Computed values

| Formula | Functional | Remark | Valence offset (film less substrate) [eV] | Conduction offset (film less substrate) [eV] |
|---|---|---|---|---|
| orthorhombic NdRhO3 (011)/λ-LaBO3 (011) junction | r²SCAN+rVV10 with HSE06 band edges | 4f levels left out | 2.42 | -2.05 |
| cubic PbF2 (110)/cubic SrF2 (110) junction, coincidence cell 2 | r²SCAN+rVV10 with HSE06 band edges | - | 2.37 | -1.27 |
| pyroxene-type BiGaO3 (010)/rhombohedral Sb2Te2Se (0001) junction | r²SCAN+rVV10 with HSE06 band edges | - | -0.713 | 2.02 |
| t-HfO2 (101)/wurtzite-stannite Cu2CdSiSe4 (110) junction | r²SCAN+rVV10 with HSE06 band edges | - | -3.22 | 1.51 |
| cubic ZrO2 (111)/wurtzite-stannite Cu2MgSiS4 (010) junction | r²SCAN+rVV10 with HSE06 band edges | - | -2.50 | -0.610 |
| rhombohedral RbSmO2 (0001)/tetragonal CuGaS2 (101) junction, coincidence cell 2 | r²SCAN+rVV10 with HSE06 band edges | 4f levels left out | 1.25 | 3.95 |
| cubic BaTe (100)/kesterite-type Cu2ZnSnS4 (100) junction | r²SCAN+rVV10 with HSE06 band edges | - | -0.160 | 0.554 |
| cubic CaTe (100)/half-Heusler YPtSb (100) junction, coincidence cell 2 | r²SCAN+rVV10 with HSE06 band edges | - | -1.79 | -0.408 |
| P-62m SrP(10-10) on Fm-3m CaS(100) | r²SCAN+rVV10 with HSE06 band edges | - | 2.05 | -0.210 |
| tetragonal HgCdTe2 (100) [zincblende (110)]/rhombohedral Al2O3 (01-12) junction | r²SCAN+rVV10 with HSE06 band edges | - | 3.18 | -4.58 |
| C2/m In2Si2O7(110) on P63/mmc MoS2(0001) | r²SCAN+rVV10 with HSE06 band edges | - | -2.80 | 0.529 |
| hexagonal LaSeF (10-14)/hexagonal YSF (10-10) junction, coincidence cell 2 | r²SCAN+rVV10 with HSE06 band edges | - | 0.612 | -0.474 |
| orthorhombic SiSe2 (010)/cubic RbMnF3 (100) junction | r²SCAN+rVV10 with HSE06 band edges | - | -0.650 | -3.48 |
| rhombohedral GeTe (11-20)/rhombohedral RbNdS2 (10-14) junction | r²SCAN+rVV10 with HSE06 band edges | 4f levels left out | 1.68 | -0.692 |
| hexagonal WSe2 (0001)/tetragonal InGaP2 (112) [zincblende (110)] junction | r²SCAN+rVV10 with HSE06 band edges | - | 0.438 | 0.0725 |
| tetragonal InGaSb2 (112) [zincblende (110)]/cubic AlSb (110) junction | r²SCAN+rVV10 with HSE06 band edges | - | 0.600 | -0.842 |
| SiO2 (110) [I-42d]/cubic Lu2Ti2O7 (100) junction, coincidence cell 3 | r²SCAN+rVV10 with HSE06 band edges | - | -1.53 | 2.02 |
| R3m InSe(0001) on I4/mmm Ba3In2O6(001) | r²SCAN+rVV10 with HSE06 band edges | - | -0.321 | -1.31 |
| P63/mmc SrAgP(0001) on Fm-3m BaF2(111) | r²SCAN+rVV10 with HSE06 band edges | - | 7.79 | -0.0996 |
| rhombohedral Fe2O3 (10-11)/cubic YN (100) junction | r²SCAN+rVV10 with HSE06 band edges | - | -1.75 | 0.627 |
| cubic Mg2Sn (111)/trigonal GeO2 (10-10) junction | r²SCAN+rVV10 with HSE06 band edges | - | 4.71 | -0.680 |
| P63mc CdSe(11-20) on C2/c SrGeO3(10-1), fit 2 | r²SCAN+rVV10 with HSE06 band edges | - | 2.80 | -1.01 |
| Fm-3m CdF2(111) on Cm AlGa3N4(010) [wurtzite (11-20)] | r²SCAN+rVV10 with HSE06 band edges | - | -2.85 | -1.35 |
| orthorhombic LaOS (201)/cubic AgBr (100) junction | r²SCAN+rVV10 with HSE06 band edges | - | 1.20 | 1.77 |
| hexagonal MoTe2 (0001)/monoclinic La2SiO5 (10-1) junction | r²SCAN+rVV10 with HSE06 band edges | - | 1.88 | -3.15 |
| rhombohedral SrZrN2 (10-14)/tetragonal SnO2 (100) junction | r²SCAN+rVV10 with HSE06 band edges | - | 2.71 | 1.00 |
| orthorhombic GeS (100)/tetragonal BaO2 (110) junction | r²SCAN+rVV10 with HSE06 band edges | - | 0.818 | -1.35 |
| 1:2 ordered perovskite Ba3MgNb2O9 (01-11)/trigonal MgAl2C2 (0001) junction, coincidence cell 2 | r²SCAN+rVV10 with HSE06 band edges | - | -3.03 | -1.30 |
| P-4m2 InGaSb2(112) [zincblende (110)] on P63/mmc AgAlO2(10-10) | r²SCAN+rVV10 with HSE06 band edges | - | 2.39 | -0.372 |
| monoclinic Ba3As14 (001)/ferroelectric orthorhombic HfO2 (100) junction | r²SCAN+rVV10 with HSE06 band edges | - | 2.08 | -2.20 |
| R-3m BaTiF6(10-10) on F-43m BN(110) | r²SCAN+rVV10 with HSE06 band edges | - | -4.38 | -3.53 |
| hexagonal PbI2 (0001)/cubic GaAs (111)B junction | r²SCAN+rVV10 with HSE06 band edges | - | -2.43 | -1.54 |